DFT results

When an O atom (bonded to 1 In, 1 Ga and 2 Zn; 2.25 Å from the defect) at interstitial H (charge -1; as H on metal; nearest metals Zn at 1.6 Å, Ga at 2.0 Å, Zn at 2.2 Å, Zn at 2.8 Å and Ga at 2.9 Å) in amorphous InGaZnO4 (cooled at 3 K/ps) is calculated with HSE06 on r2SCAN geometries (remark: such values missed their lab check; a learned potential made the glass; usually not the lowest form at this charge; the sign means little, as η is near 1), the ¹⁷O C_Q is -1.49 MHz.